Computed values

crystal & space group & system & functional & E$_{vac}$ − E$_{VBM}$ [eV] \\
\hline
Ba$_2$Zr$_3$O$_8$ & C2/m, monoclinic & (110) facet, t$_{film}$ = 11.5 Å & SG4 & 4.89 \\